{"compound": "amorphous indium-gallium oxide (2:1 In:Ga)", "system": "O atom (neighbours In at 2.08 Å (which has 5 O), In at 2.12 Å (5 O), In at 2.18 Å (5 O), In at 2.61 Å (6 O); 2.58 Å from the defect) at interstitial H (charge -1; as H on metal; nearest metals In at 1.9 Å, In at 1.9 Å, Ga at 2.3 Å, In at 3.2 Å and Ga at 3.3 Å)", "method": "HSE06 on r2SCAN geometries", "remark": "such values missed their lab check; a learned potential made the glass; usually not the lowest form at this charge", "nuclear quadrupole coupling constant C_Q of ¹⁷O [MHz]": 3.87, "quadrupolar asymmetry": 0.65}
{"compound": "amorphous In-Ga-Zn oxide (In:Ga:Zn = 3:2:1)", "system": "O atom (bonded to 2 In and 2 Ga; 3.29 Å from the defect) at interstitial H (charge -1; as H on metal; nearest metals In at 1.8 Å, In at 2.2 Å, Ga at 3.0 Å, Zn at 3.6 Å and In at 3.7 Å)", "method": "r²SCAN", "remark": "such values missed their lab check; a learned potential made the glass; usually not the lowest form at this charge; includes a lasting rearrangement of the glass", "nuclear quadrupole coupling constant C_Q of ¹⁷O [MHz]": 3.31, "quadrupolar asymmetry": 0.60}
{"compound": "amorphous Ga2O3", "system": "O atom (bonded to 3 Ga; 3.53 Å from the defect) (the lower in coupling of 2 such) at interstitial H (charge -1; as a hydroxyl; nearest metals Ga at 2.4 Å, Ga at 2.4 Å, Ga at 2.5 Å, Ga at 3.0 Å and Ga at 3.2 Å)", "method": "r²SCAN", "remark": "such values missed their lab check; a learned potential made the glass; metals trap two of the electrons", "nuclear quadrupole coupling constant C_Q of ¹⁷O [MHz]": 5.44, "quadrupolar asymmetry": 0.67}
{"compound": "amorphous In-Ga-Zn oxide (In:Ga:Zn = 1:2:1)", "system": "O atom (bonded to 2 In and 2 Ga at 1.94 to 2.35 Å), defect-free, quenched sample 6", "method": "r²SCAN", "remark": "such values missed their lab check; a learned potential made the glass", "nuclear quadrupole coupling constant C_Q of ¹⁷O [MHz]": 2.52, "quadrupolar asymmetry": 0.41}
{"compound": "amorphous Ga-Zn oxide (Ga:Zn = 1:5)", "system": "O atom (neighbours Zn at 1.93 Å (which has 3 O), Zn at 1.97 Å (4 O), Zn at 2.01 Å (4 O), Zn at 2.02 Å (4 O); 2.79 Å from the defect) at an O vacancy (charge 0; the missing O was bonded to 5 Zn; nearest metals Zn at 1.9 Å, Zn at 2.0 Å, Zn at 2.1 Å, Zn at 2.4 Å and Zn at 2.6 Å)", "method": "LAK on r2SCAN geometries", "remark": "such values missed their lab check; a learned potential made the glass", "nuclear quadrupole coupling constant C_Q of ¹⁷O [MHz]": -3.24, "quadrupolar asymmetry": 0.67}
{"compound": "amorphous phase of In-Ga-Zn-O with 2:1:3 cation stoichiometry", "system": "O atom (of a hydroxyl; neighbours Zn at 1.94 Å (which has 4 O), Zn at 2.08 Å (4 O), Zn at 2.26 Å (5 O); H at 0.996 Å; 1.0 Å from the defect) at interstitial H (charge -1; as a hydroxyl; nearest metals Zn at 2.3 Å, Zn at 2.3 Å, Zn at 2.5 Å, Zn at 2.6 Å and Zn at 2.8 Å)", "method": "LAK on r2SCAN geometries", "remark": "such values missed their lab check; a learned potential made the glass; metals trap two of the electrons, and in HSE06 such forms are almost never as stable as charge +1; includes a lasting rearrangement of the glass; the sign means little, as η is near 1", "nuclear quadrupole coupling constant C_Q of ¹⁷O [MHz]": -4.29, "quadrupolar asymmetry": 0.91}
{"compound": "amorphous In-Ga-Zn oxide (In:Ga:Zn = 1:3:6)", "system": "O atom (bonded to 1 Ga and 3 Zn; 2.65 Å from the defect) at an O vacancy holding one H (charge -1; as H on metal; the missing O was bonded to 2 Ga and 1 Zn; nearest metals Ga at 1.7 Å, Zn at 1.9 Å, Ga at 2.5 Å, Zn at 3.2 Å and Ga at 3.3 Å)", "method": "LAK on r2SCAN geometries", "remark": "such values missed their lab check; a learned potential made the glass; it may ionize in a larger cell; metals trap two of the electrons, and in HSE06 such forms are almost never as stable as charge +1", "nuclear quadrupole coupling constant C_Q of ¹⁷O [MHz]": 3.08}
{"compound": "glassy In2O3", "system": "O atom (bonded to 4 In; 3.06 Å from the defect) at interstitial H (charge +1; as a hydroxyl; nearest metals In at 2.6 Å, In at 2.7 Å, In at 2.7 Å, In at 2.9 Å and In at 2.9 Å)", "method": "HSE06 on r2SCAN geometries", "remark": "such values missed their lab check; a learned potential made the glass", "nuclear quadrupole coupling constant C_Q of ¹⁷O [MHz]": -3.03}
{"compound": "amorphous In-Ga oxide (In:Ga = 3:1)", "system": "O atom (bonded to 3 In and 1 Ga; 3.12 Å from the defect) at interstitial H (charge +1; as a hydroxyl; nearest metals In at 2.5 Å, In at 2.7 Å, In at 2.9 Å, In at 3.0 Å and In at 3.1 Å)", "method": "r²SCAN", "remark": "such values missed their lab check; a learned potential made the glass", "nuclear quadrupole coupling constant C_Q of ¹⁷O [MHz]": 1.66, "quadrupolar asymmetry": 0.44}
{"compound": "amorphous phase of In-Ga-Zn-O with 2:1:2 cation stoichiometry", "system": "O atom (bonded to 1 In, 1 Ga and 1 Zn; to 2 In, 1 Ga and 1 Zn without the defect; 3.29 Å from the defect) at an O vacancy (charge 0; the missing O was bonded to 2 In and 1 Zn; nearest metals In at 1.9 Å, Zn at 2.3 Å, Zn at 2.6 Å, In at 2.7 Å and Zn at 3.2 Å)", "method": "HSE06 on r2SCAN geometries", "remark": "such values missed their lab check; a learned potential made the glass; it may ionize in a larger cell", "nuclear quadrupole coupling constant C_Q of ¹⁷O [MHz]": 5.41}
{"compound": "amorphous phase of In-Ga-Zn-O with 2:3:1 cation stoichiometry", "system": "O atom (bonded to 3 In; 2.91 Å from the defect) at interstitial H (charge +1; as a hydroxyl; nearest metals Ga at 2.5 Å, In at 2.7 Å, In at 2.9 Å, Zn at 3.1 Å and Ga at 3.1 Å)", "method": "LAK on r2SCAN geometries", "remark": "such values missed their lab check; a learned potential made the glass", "nuclear quadrupole coupling constant C_Q of ¹⁷O [MHz]": 4.42}
{"compound": "amorphous indium-gallium oxide (1:5 In:Ga)", "system": "O atom (bonded to 3 Ga; 2.76 Å from the defect) at an O vacancy holding one H (charge -1; as H on metal; the missing O was bonded to 3 Ga; nearest metals Ga at 1.8 Å, Ga at 1.8 Å, Ga at 2.6 Å, Ga at 3.4 Å and Ga at 3.5 Å)", "method": "HSE06 on r2SCAN geometries", "remark": "such values missed their lab check; a learned potential made the glass; metals trap two of the electrons, and in HSE06 such forms are almost never as stable as charge +1; includes a lasting rearrangement of the glass", "nuclear quadrupole coupling constant C_Q of ¹⁷O [MHz]": 5.80}
{"compound": "amorphous indium-zinc oxide (1:2 In:Zn)", "system": "O atom (bonded to 1 In and 3 Zn at 1.96 to 2.06 Å), no defects, quench #4", "method": "r²SCAN", "remark": "such values missed their lab check; a learned potential made the glass; the sign means little, as η is near 1", "nuclear quadrupole coupling constant C_Q of ¹⁷O [MHz]": -2.20, "quadrupolar asymmetry": 0.93}
{"compound": "amorphous In-Ga oxide (In:Ga = 1:1)", "system": "O atom (bonded to 2 In and 2 Ga; 3.78 Å from the defect) at interstitial H (charge +1; as a hydroxyl; nearest metals Ga at 2.3 Å, Ga at 2.4 Å, Ga at 2.7 Å, Ga at 2.8 Å and In at 2.9 Å)", "method": "HSE06 on r2SCAN geometries", "remark": "such values missed their lab check; a learned potential made the glass", "nuclear quadrupole coupling constant C_Q of ¹⁷O [MHz]": 2.51}
{"compound": "amorphous Ga-Zn oxide (Ga:Zn = 2:1)", "system": "O atom (bonded to 3 Ga; 3.62 Å from the defect) at an O vacancy with one H 3.4 Å away (charge +1; as H on metal; the missing O was bonded to 2 Ga and 1 Zn; the metals nearest to the vacant site are Ga at 1.7 Å, Ga at 2.0 Å, Zn at 2.1 Å, Ga at 3.3 Å and Zn at 3.4 Å)", "method": "r²SCAN", "remark": "such values missed their lab check; a learned potential made the glass", "nuclear quadrupole coupling constant C_Q of ¹⁷O [MHz]": 4.70, "quadrupolar asymmetry": 0.31}
{"compound": "amorphous indium-zinc oxide (5:1 In:Zn)", "system": "O atom (bonded to 3 In and 1 Zn; 3.66 Å from the defect) at interstitial H (charge +1; as a hydroxyl; nearest metals In at 2.6 Å, In at 2.7 Å, In at 2.8 Å, In at 2.9 Å and In at 3.0 Å)", "method": "LAK on r2SCAN geometries", "remark": "such values missed their lab check; a learned potential made the glass", "nuclear quadrupole coupling constant C_Q of ¹⁷O [MHz]": -1.87}
{"compound": "amorphous gallium-zinc oxide (5:1 Ga:Zn)", "system": "O atom (bonded to 3 Ga; 3.54 Å from the defect) at an O vacancy holding one H (charge +1; as H on metal; the missing O was bonded to 3 Ga; nearest metals Ga at 1.8 Å, Ga at 1.8 Å, Ga at 2.0 Å, Zn at 2.9 Å and Ga at 3.0 Å)", "method": "LAK on r2SCAN geometries", "remark": "such values missed their lab check; a learned potential made the glass; the sign means little, as η is near 1", "nuclear quadrupole coupling constant C_Q of ¹⁷O [MHz]": 3.42}
{"compound": "amorphous indium-zinc oxide (2:1 In:Zn)", "system": "O atom (bonded to 2 In and 2 Zn; 3.73 Å from the defect) at interstitial H (charge +1; as a hydroxyl; nearest metals Zn at 2.4 Å, In at 2.6 Å, In at 2.8 Å, In at 2.8 Å and In at 3.4 Å)", "method": "HSE06 on r2SCAN geometries", "remark": "such values missed their lab check; a learned potential made the glass; includes a lasting rearrangement of the glass", "nuclear quadrupole coupling constant C_Q of ¹⁷O [MHz]": 2.64}
{"compound": "amorphous phase of In-Ga-Zn-O with 1:4:1 cation stoichiometry", "system": "O atom (bonded to 1 Ga and 2 Zn at 1.78 to 2.02 Å), no defects, quench #5", "method": "HSE06 on r2SCAN geometries", "remark": "such values missed their lab check; a learned potential made the glass", "nuclear quadrupole coupling constant C_Q of ¹⁷O [MHz]": 5.36}
{"compound": "amorphous gallium-zinc oxide (1:2 Ga:Zn)", "system": "O atom (neighbours Ga at 1.83 Å (which has 4 O), Ga at 1.95 Å (5 O), Zn at 2.14 Å (4 O), Zn at 2.37 Å (5 O); 2.97 Å from the defect) at an O vacancy (charge +2; the missing O was bonded to 2 Ga and 1 Zn; nearest metals Zn at 2.8 Å, Ga at 2.9 Å, Ga at 3.0 Å, Zn at 3.0 Å and Ga at 3.3 Å)", "method": "HSE06 on r2SCAN geometries", "remark": "such values missed their lab check; a learned potential made the glass; includes a lasting rearrangement of the glass; the sign means little, as η is near 1", "nuclear quadrupole coupling constant C_Q of ¹⁷O [MHz]": -3.37, "quadrupolar asymmetry": 0.95}
{"compound": "amorphous phase of In-Ga-Zn-O with 5:1:6 cation stoichiometry", "system": "O atom (neighbours In at 2.03 Å (which has 5 O), In at 2.08 Å (3 O), In at 2.09 Å (5 O); 2.55 Å from the defect) at an O vacancy (charge 0; the missing O was bonded to 3 In; nearest metals In at 1.5 Å, In at 2.2 Å, In at 2.6 Å, In at 3.5 Å and Zn at 3.5 Å)", "method": "LAK on r2SCAN geometries", "remark": "such values missed their lab check; a learned potential made the glass; includes a lasting rearrangement of the glass", "nuclear quadrupole coupling constant C_Q of ¹⁷O [MHz]": 5.68, "quadrupolar asymmetry": 0.38}
{"compound": "amorphous InGaZnO4 quenched at 3 K/ps", "system": "O atom (bonded to 3 Ga; 2.21 Å from the defect) at an O vacancy with one H 3.7 Å away (charge -1; as H on metal; the missing O was bonded to 1 In, 1 Ga and 2 Zn; the metals nearest to the vacant site are Ga at 1.2 Å, Ga at 1.7 Å, Ga at 2.8 Å, Zn at 3.0 Å and In at 3.3 Å)", "method": "LAK on r2SCAN geometries", "remark": "such values missed their lab check; a learned potential made the glass; it may ionize in a larger cell; metals trap two of the electrons, and in HSE06 such forms are almost never as stable as charge +1", "nuclear quadrupole coupling constant C_Q of ¹⁷O [MHz]": 5.40}
{"compound": "amorphous In-Zn oxide (In:Zn = 1:1)", "system": "O atom (bonded to 3 In and 1 Zn at 1.97 to 2.28 Å), defect-free, quenched sample 6", "method": "HSE06 on r2SCAN geometries", "remark": "such values missed their lab check; a learned potential made the glass", "nuclear quadrupole coupling constant C_Q of ¹⁷O [MHz]": -2.81}
{"compound": "amorphous phase of In-Ga-Zn-O with 3:1:2 cation stoichiometry", "system": "O atom (bonded to 1 In, 1 Ga and 2 Zn; 3.17 Å from the defect) at interstitial H (charge -1; as H on metal; nearest metals In at 1.9 Å, In at 2.0 Å, Zn at 2.3 Å, Zn at 2.8 Å and In at 3.2 Å)", "method": "r²SCAN", "remark": "such values missed their lab check; a learned potential made the glass; usually not the lowest form at this charge; the sign means little, as η is near 1", "nuclear quadrupole coupling constant C_Q of ¹⁷O [MHz]": -2.17, "quadrupolar asymmetry": 0.97}
{"compound": "amorphous In-Ga-Zn oxide (In:Ga:Zn = 10:1:1)", "system": "O atom (bonded to 3 In and 1 Ga; 3.21 Å from the defect) at an O vacancy (charge +2; the missing O was bonded to 2 In and 1 Ga; nearest metals Ga at 2.1 Å, In at 2.4 Å, In at 2.4 Å, Zn at 2.9 Å and In at 3.5 Å)", "method": "HSE06 on r2SCAN geometries", "remark": "such values missed their lab check; a learned potential made the glass", "nuclear quadrupole coupling constant C_Q of ¹⁷O [MHz]": -4.19}
{"compound": "amorphous indium-gallium oxide (1:2 In:Ga)", "system": "O atom (neighbours Ga at 1.87 Å (which has 4 O), In at 2.06 Å (7 O), In at 2.18 Å (6 O); 3.84 Å from the defect) at an O vacancy (charge 0; the missing O was bonded to 1 In and 2 Ga; nearest metals Ga at 1.5 Å, In at 1.5 Å, Ga at 2.5 Å, Ga at 3.3 Å and In at 3.4 Å)", "method": "LAK on r2SCAN geometries", "remark": "such values missed their lab check; a learned potential made the glass", "nuclear quadrupole coupling constant C_Q of ¹⁷O [MHz]": 2.97, "quadrupolar asymmetry": 0.60}
{"compound": "amorphous In-Ga-Zn oxide (In:Ga:Zn = 1:3:2)", "system": "O atom (bonded to 1 In, 1 Ga and 2 Zn; 2.78 Å from the defect) at an O vacancy (charge +2; the missing O was bonded to 2 Ga and 1 Zn; nearest metals Ga at 1.9 Å, Zn at 2.1 Å, Ga at 2.6 Å, Ga at 3.2 Å and Zn at 3.3 Å)", "method": "LAK on r2SCAN geometries", "remark": "such values missed their lab check; a learned potential made the glass", "nuclear quadrupole coupling constant C_Q of ¹⁷O [MHz]": -3.94}
{"compound": "amorphous In-Zn oxide (In:Zn = 1:3)", "system": "O atom (bonded to 1 In and 3 Zn at 1.95 to 2.09 Å), defect-free, quenched sample 7", "method": "HSE06 on r2SCAN geometries", "remark": "such values missed their lab check; a learned potential made the glass", "nuclear quadrupole coupling constant C_Q of ¹⁷O [MHz]": 2.28}
{"compound": "amorphous Ga-Zn oxide (Ga:Zn = 1:1)", "system": "O atom (bonded to 2 Ga and 1 Zn at 1.80 to 1.95 Å), defect-free, quenched sample 4", "method": "HSE06 on r2SCAN geometries", "remark": "such values missed their lab check; a learned potential made the glass; the sign means little, as η is near 1", "nuclear quadrupole coupling constant C_Q of ¹⁷O [MHz]": 4.81}
{"compound": "amorphous phase of In-Ga-Zn-O with 3:1:1 cation stoichiometry", "system": "O atom (bonded to 2 In and 1 Zn; 3.80 Å from the defect) at an O vacancy (charge +2; the missing O was bonded to 2 In and 1 Ga; nearest metals Ga at 1.7 Å, In at 2.1 Å, In at 2.3 Å, In at 3.2 Å and Ga at 3.3 Å)", "method": "HSE06 on r2SCAN geometries", "remark": "such values missed their lab check; a learned potential made the glass", "nuclear quadrupole coupling constant C_Q of ¹⁷O [MHz]": 5.33}